Within DD-PBE0 on HSE06 geometries, a substitutional C impurity at the As site adjacent to an As vacancy in GaAs (charge +1, spin 1/2, about Cs symmetry, nucleus: As with 4 Ga at 2.45 to 2.48 Å, 2.45 Å from the atom with the most spin, mean of 2 alike) (remark: this charge is never the stable one) is found to have a ⁷⁵As nuclear quadrupole coupling constant of 28.5 MHz and a N↑ − N↓ in the atom's Voronoi cell of 0.030 electrons.